Simulation summary

crystal & case & functional & remark & O 1s binding energy shift in the initial-state approximation, relative to the O mean in the pristine film [eV] & initial-state ΔBE(O 1s) vs. the same atom without the defect [eV] \\
\hline
low-density amorphous structure of InGaZnO$_{4}$ at 5.53 grams per cubic centimetre & O atom (bonded to 1 Ga and 3 Zn; 4.00 Å from the defect) at an O vacancy holding two H (charge 0; as two H on metals; the missing O was bonded to 2 In and 1 Zn; nearest metals In at 2.0 Å, Zn at 2.1 Å, In at 2.1 Å, Zn at 3.6 Å and Zn at 3.6 Å) & DFT (r2SCAN) & not checked against measurements; a learned potential made the glass; with the core hole its sign may differ & 0.01 & 0.05 \\